Calculated properties

Compound, System, Method, Remark, Result
"lanthanum-doped Hf0.25Zr0.75O2 in the polar Pca2_1 phase, La on 12.5% of cation sites with compensating V_O on 3.12% of O sites", "unstressed, disorder represented by a single Zr21Hf7La4O62 quasirandom cell", r²SCAN+rVV10, the polar phase is strongly distorted, mean static permittivity (at fixed strain) 28.4; static permittivity along the long axis a (at fixed strain) 23.8; static permittivity along b (at fixed strain) 29.4; static permittivity along the polar axis c (at fixed strain) 32.1
a (001) superlattice of perovskite SrTiO3 and LaScO3, "1 and 1 cation planes in turn, stress-free, space group Pc, pseudocubic axes a ≤ b, single domain at 0 K and fixed strain", DFT (PBEsol), "the same calculation in r2SCAN+rVV10 missed its lab check; the cell is polar, so this may be a frozen ferroelectric's response; omits the quantum motion that keeps real SrTiO3 non-polar", mean static permittivity 45.4; static permittivity normal to the layers 39.6; static permittivity along a 48.3; static permittivity along b 48.3; static permittivity along c 39.6
"(La, Sc) co-substituted perovskite CaTiO3 (1 La on Ca sites and 1 Sc on Ti sites per 8 formula units)", "one SQS supercell relaxed to zero stress, P1 symmetry, a_pc ≤ b_pc ≤ c_pc, monodomain, fixed-strain response at T = 0 K", DFT (PBEsol), "the same calculation in r2SCAN+rVV10 missed its lab check; the perovskite cell's tilts and polarity may come from its cation order; a very soft mode makes the permittivity uncertain along one axis; functionals disagree on how polar it is; the cell is polar, so this may be a frozen ferroelectric's response; r2SCAN+rVV10 overestimates undoped CaTiO3's permittivity", mean static permittivity 185; static permittivity along a 278; static permittivity along b 147; static permittivity along c 128
"monoclinic P21/c Hf0.5Zr0.5O2 with 3.12% Sr substitution on the cation sublattice and, on the O sublattice, 1.56% charge-compensating plus 3.12% uncompensated vacancies", "unstressed, disorder represented by a single Zr16Hf15SrO61 quasirandom cell", r²SCAN+rVV10, not checked against measurements, mean static permittivity (at fixed strain) 19.0; mean optical permittivity 5.24; lowest principal static permittivity (at fixed strain) 15.6; middle principal static permittivity (at fixed strain) 19.9; highest principal static permittivity (at fixed strain) 21.5
"monoclinic P21/c HfO2 with 3.12% Ca substitution on the cation sublattice and, on the O sublattice, 1.56% charge-compensating plus 1.56% uncompensated vacancies", "unstressed, disorder represented by a single Hf31CaO62 quasirandom cell", DFT (PBEsol), not checked against measurements, mean static permittivity (at fixed strain) 18.2; mean optical permittivity 5.08; lowest principal static permittivity (at fixed strain) 15.2; middle principal static permittivity (at fixed strain) 19.0; highest principal static permittivity (at fixed strain) 20.5
"P42/nmc-phase HfO2 whose cation sites are 12.5% Y and whose O sites are 3.12% vacant, the vacancies compensating the dopant", "lattice-matched to the polar phase's (001) plane under +2% biaxial strain, own minimum-energy orientation, cation disorder from a single Hf28Y4O62 SQS", DFT (r2SCAN), "the same calculation in r2SCAN+rVV10 missed its lab check; the tetragonal cell is distorted, and is tetragonal only on average", "mean static permittivity (at fixed strain) 23.0; static permittivity normal to the film (at fixed strain, with its fourfold axis in the film's plane) 24.4; lowest principal static permittivity (at fixed strain) 18.3; middle principal static permittivity (at fixed strain) 23.9; highest principal static permittivity (at fixed strain) 26.7"
"Hf0.5Zr0.5O2:Ga,P (3.12 and 3.12 cat%, respectively) in the monoclinic P21/c phase", "unstressed, disorder represented by a single Hf15Zr15GaPO64 quasirandom cell", r²SCAN+rVV10, -, mean static permittivity (at fixed strain) 18.5; lowest principal static permittivity (at fixed strain) 15.5; middle principal static permittivity (at fixed strain) 18.9; highest principal static permittivity (at fixed strain) 20.9
"tetragonal (P42/nmc) ZrO2:Sc,H with Sc at a cation-site fraction of 6.25% and H at an anion-site fraction of 3.12%", "unstressed, disorder represented by a single Zr30Sc2O62H2 quasirandom cell", hybrid DFT (HSE06), the same calculation in r2SCAN+rVV10 missed its lab check, mean static permittivity (at fixed strain) 47.9; lowest principal static permittivity (at fixed strain) 18.9; middle principal static permittivity (at fixed strain) 60.3; highest principal static permittivity (at fixed strain) 64.5
NaCl-type MgO–BeO superlattice with (001) orientation, "2 and 1 cation planes in turn, stress-free, space group Cm, pseudocubic axes a ≤ b, single domain at 0 K and fixed strain", r²SCAN+rVV10 with PBEsol's Born charges and ε∞, "not checked against measurements; the rock-salt cell is probably only metastable; functionals give different forms of the rock-salt cell; functionals disagree over twofold along one direction; functionals disagree on how polar it is; r2SCAN+rVV10 misses the rise in permittivity seen in real (Be,Mg)O films", mean static permittivity 8.38; static permittivity normal to the layers 8.84; static permittivity along a 8.12; static permittivity along b 8.12; static permittivity along c 8.88
polar orthorhombic (Pca21) Hf0.5Zr0.5O2 with Sc on 6.25% of the cation sites and P on 6.25% of the cation sites, "stress-free, one quasi-random Hf14Zr14Sc2P2O64 cell", DFT-LDA, -, mean static permittivity (at fixed strain) 23.4; static permittivity along the long axis a (at fixed strain) 20.8; static permittivity along b (at fixed strain) 23.8; static permittivity along the polar axis c (at fixed strain) 25.7
tetragonal (P42/nmc) Hf0.5Zr0.5O2 with Sc on 9.38% of the cation sites and P on 9.38% of the cation sites, "stress-free, one quasi-random Hf13Zr13Sc3P3O64 cell", r²SCAN+rVV10, "this method missed its lab check; the tetragonal cell is distorted, and is tetragonal only on average; the cell is held, and may deform if free", mean static permittivity (at fixed strain) 32.0; lowest principal static permittivity (at fixed strain) 22.0; middle principal static permittivity (at fixed strain) 30.2; highest principal static permittivity (at fixed strain) 43.9
Zn-doped rock-salt CaO (4 Zn replacing Ca in 16 formula units), "one quasirandom supercell, unstressed, monoclinic Cm, pseudocubic a ≤ b ≤ c, single domain at T = 0 K under constant strain", DFT-LDA, "the same calculation in r2SCAN+rVV10 missed its lab check; functionals give different space groups; the cell is polar, so this may be a frozen ferroelectric's response", mean static permittivity 31.3; static permittivity along a 35.4; static permittivity along b 35.4; static permittivity along c 23.0
"Hf0.25Zr0.75O2 with the monoclinic P21/c structure, Ga acceptors on 6.25% of the cation sublattice, O-site vacancies (1.56%) providing charge compensation", "unstressed, disorder represented by a single Zr23Hf7Ga2O63 quasirandom cell", DFT-LDA, -, mean static permittivity (at fixed strain) 18.9; lowest principal static permittivity (at fixed strain) 15.9; middle principal static permittivity (at fixed strain) 19.7; highest principal static permittivity (at fixed strain) 21.2
tetragonal (P42/nmc) ZrO2 with Sr on 6.25% of the cation sites and Ta on 12.5% of the cation sites, "stress-free, one quasi-random Zr26Ta4Sr2O64 cell", DFT (PBEsol), "the same calculation in r2SCAN+rVV10 missed its lab check; the tetragonal cell is distorted, and is tetragonal only on average; the atoms moved further after the cell was relaxed, which leaves some stress", mean static permittivity (at fixed strain) 35.0; lowest principal static permittivity (at fixed strain) 20.5; middle principal static permittivity (at fixed strain) 38.4; highest principal static permittivity (at fixed strain) 46.0
1 Ti_Mg + 1 V_Mg in 16-formula-unit rock-salt MgO, "lowest-energy arrangement found, stress-free relaxation, SG I4/mmm, pseudocubic axes chosen so a ≤ b ≤ c, single domain at 0 K with strain fixed", DFT-LDA, "the same calculation in r2SCAN+rVV10 missed its lab check; r2SCAN+rVV10 misses the rise in permittivity seen in real (Be,Mg)O films", mean static permittivity 12.1; static permittivity along a 12.9; static permittivity along b 12.9; static permittivity along c 10.5
"(Na, Nb) co-substituted perovskite BaTiO3 (1 Na on Ba sites and 1 Nb on Ti sites per 8 formula units)", "single quasirandom supercell, lattice fixed at its zero-stress parameters, R3m phase, a ≤ b ≤ c in pseudocubic notation, single-domain state at 0 K", DFT-LDA, "the same calculation in r2SCAN+rVV10 missed its lab check; the cell is polar, so this may be a frozen ferroelectric's response", mean static permittivity 79.8; static permittivity along a 79.8; static permittivity along b 79.8; static permittivity along c 79.8